PBEsol predicts that a (112̄0) slab of WTa₂ZrC₄ (thickness ~8 Å, Hf replacing the outermost Ta atoms) has a mean NN distance of 2.122 Å, a vertical height h between the lowest and highest atoms of 6.407 Å and a distance from a substituted site to the nearest host atom in the film of 2.157 Å.
r2SCAN gives a (101̄0)-oriented surface of SnRhLa (space group P6̄2m) (film thickness 19.3 Å) a mean NN distance of 2.867 Å, a slab thickness between the outermost nuclei of 18.07 Å and a minimum interatomic distance of 2.678 Å.
PBEsol gives a (0 0 1)-oriented surface of GaMnGe (space group I4/mmm) (film thickness 23.0 Å) a mean NN distance of 2.520 Å, a slab thickness between the outermost nuclei of 21.07 Å and a minimum interatomic distance of 2.476 Å.
HSE06 gives a (0 0 1)-oriented surface of tin dioxide (SnO₂) (space group Pnma) (film thickness 5.6 Å) a mean NN distance of 2.021 Å, a slab thickness between the outermost nuclei of 4.929 Å and a minimum interatomic distance of 1.955 Å.